Computed values

We ran r2SCAN+rVV10 on amorphous Hf63Zr37 oxide (remark: a learned potential made the glass) and found that its specific heat capacity in the harmonic approximation at 500 K is 0.375 J/g·K and its specific heat capacity in the harmonic approximation at 600 K is 0.388 J/g·K. When amorphous Ge26Se40Te34 is calculated with r2SCAN+rVV10 (remark: a learned potential made the glass), the specific heat capacity in the harmonic approximation at 100 K is 0.193 J/g·K, the specific heat capacity in the harmonic approximation at 150 K is 0.225 J/g·K, the specific heat capacity in the harmonic approximation at 200 K is 0.241 J/g·K, the specific heat capacity in the harmonic approximation at 250 K is 0.249 J/g·K, the specific heat capacity in the harmonic approximation at 300 K is 0.254 J/g·K and the specific heat capacity in the harmonic approximation at 400 K is 0.259 J/g·K. We ran r²SCAN on Fe₅₂Cr₂₅B₂₃ metallic glass (remark: a learned potential made the glass) and found that its specific heat capacity in the harmonic approximation at 100 K is 0.238 J/g·K, its specific heat capacity in the harmonic approximation at 150 K is 0.343 J/g·K, its specific heat capacity in the harmonic approximation at 200 K is 0.407 J/g·K, its specific heat capacity in the harmonic approximation at 250 K is 0.449 J/g·K, its specific heat capacity in the harmonic approximation at 300 K is 0.476 J/g·K and its specific heat capacity in the harmonic approximation at 400 K is 0.508 J/g·K. When amorphous Si56Mg44 oxide is calculated with r2SCAN+rVV10 (remark: a learned potential made the glass), the specific heat capacity in the harmonic approximation at 500 K is 1.02 J/g·K and the specific heat capacity in the harmonic approximation at 600 K is 1.07 J/g·K. We ran r2SCAN+rVV10 on a-Si₁₆Te₁₁Se₇₃ (remark: a learned potential made the glass) and found that its specific heat capacity in the harmonic approximation at 500 K is 0.318 J/g·K and its specific heat capacity in the harmonic approximation at 600 K is 0.321 J/g·K. We ran r2SCAN+rVV10 on a-(SiO₂)₀.₄₅₁(La₂O₃)₀.₂₂(HfO₂)₀.₃₂₉ (remark: a learned potential made the glass) and found that its specific heat capacity in the harmonic approximation at 500 K is 0.441 J/g·K and its specific heat capacity in the harmonic approximation at 600 K is 0.459 J/g·K. We ran r2SCAN+rVV10 on a-GaGeOx (Ga:Ge = 75:25) (remark: a learned potential made the glass) and found that its specific heat capacity in the harmonic approximation at 500 K is 0.594 J/g·K and its specific heat capacity in the harmonic approximation at 600 K is 0.617 J/g·K. When a-(HfO₂)₀.₁(TeO₂)₀.₉ is calculated with r2SCAN+rVV10 (remark: a learned potential made the glass), the specific heat capacity in the harmonic approximation at 100 K is 0.176 J/g·K, the specific heat capacity in the harmonic approximation at 150 K is 0.243 J/g·K, the specific heat capacity in the harmonic approximation at 200 K is 0.292 J/g·K, the specific heat capacity in the harmonic approximation at 250 K is 0.329 J/g·K, the specific heat capacity in the harmonic approximation at 300 K is 0.355 J/g·K and the specific heat capacity in the harmonic approximation at 400 K is 0.390 J/g·K. When a-(SiO₂)₀.₇₃₄(Al₂O₃)₀.₂₀₉(B₂O₃)₀.₀₅₇ is calculated with r2SCAN+rVV10 (remark: a learned potential made the glass), the specific heat capacity in the harmonic approximation at 100 K is 0.260 J/g·K, the specific heat capacity in the harmonic approximation at 150 K is 0.419 J/g·K, the specific heat capacity in the harmonic approximation at 200 K is 0.554 J/g·K, the specific heat capacity in the harmonic approximation at 250 K is 0.667 J/g·K, the specific heat capacity in the harmonic approximation at 300 K is 0.762 J/g·K and the specific heat capacity in the harmonic approximation at 400 K is 0.904 J/g·K. We ran r2SCAN+rVV10 on a-Ge₄₅Sb₁₈Te₃₇ (remark: a learned potential made the glass) and found that its specific heat capacity in the harmonic approximation at 100 K is 0.187 J/g·K, its specific heat capacity in the harmonic approximation at 150 K is 0.214 J/g·K, its specific heat capacity in the harmonic approximation at 200 K is 0.226 J/g·K, its specific heat capacity in the harmonic approximation at 250 K is 0.233 J/g·K, its specific heat capacity in the harmonic approximation at 300 K is 0.236 J/g·K and its specific heat capacity in the harmonic approximation at 400 K is 0.240 J/g·K. When a-(ZrO₂)₀.₄₉₄(La₂O₃)₀.₂₃₅(BaO)₀.₁₈₅(GeO₂)₀.₀₈₆ is calculated with r2SCAN+rVV10 (remark: a learned potential made the glass), the specific heat capacity in the harmonic approximation at 500 K is 0.431 J/g·K and the specific heat capacity in the harmonic approximation at 600 K is 0.442 J/g·K. When a-Si₈Sb₅₉Te₂₈Se₅ is calculated with r2SCAN+rVV10 (remark: a learned potential made the glass), the specific heat capacity in the harmonic approximation at 500 K is 0.216 J/g·K and the specific heat capacity in the harmonic approximation at 600 K is 0.217 J/g·K.